Computed values

crystal	space group	functional	result
ScPt2Sn	Pmmn	r²SCAN	CIE L* 76; a* value 2; CIELAB b* 5; chroma (C*_ab) 5
Ba2Pt2Sr	#12	r²SCAN	formation energy -0.74 eV/atom
AgCl2F4Ir	#12	r²SCAN	magnetic moment 0.25 μB/atom
F8GdLi2Sc	#82	r²SCAN	magnetic moment 0.58 μB/atom
Sc4Ni13C4	Cmmm	r²SCAN	Re ε_r at 633 nm wavelength -2.0; ε″(633 nm) 20
Fe3Mg2P	#166	r²SCAN	zz component of the Mg electric-field-gradient tensor in its principal axis system -1.22 ×10²¹ V/m²; asymmetry parameter of the electric field gradient at Mg 0.00; Mg quadrupolar coupling magnitude 5.88 MHz; highest-frequency Mg NQR line 1.76 MHz; zz component of the Fe electric-field-gradient tensor in its principal axis system -5.78 ×10²¹ V/m²; asymmetry parameter of the electric field gradient at Fe 0.80
GdMo16O44	#1	r2SCAN+U	∂E_g/∂p -6.4 meV/GPa; calculated band-gap deformation potential dE_g/d ln V 0.21 eV; calculated V(∂E_g^dir/∂V) 0.48 eV; logarithmic derivative of the magnetic moment with respect to volume 0.15; bulk modulus (K) 33.5 GPa
Li2MoNa2O4	#2	r2SCAN+U	calculated band gap 1.61 eV